Simulation summary

Ti5Nb in P6/mmm by MACE-MPA-0 (machine-learned potential) => elastic stiffness coefficient c44 17.83 GPa, ν (Hill average) 0.399, speed of sound (longitudinal, polycrystalline) 5.880 km/s, S-wave velocity of the polycrystalline material 2.410 km/s, Debye temperature from elastic wave velocities 314.1 K
V4WC4N in R-3m by PET-MAD-S 1.6 (machine-learned potential) => elastic stiffness coefficient c44 186.1 GPa, ν (Hill average) 0.246, speed of sound (longitudinal, polycrystalline) 7.848 km/s, S-wave velocity of the polycrystalline material 4.556 km/s, Debye temperature from elastic wave velocities 718.3 K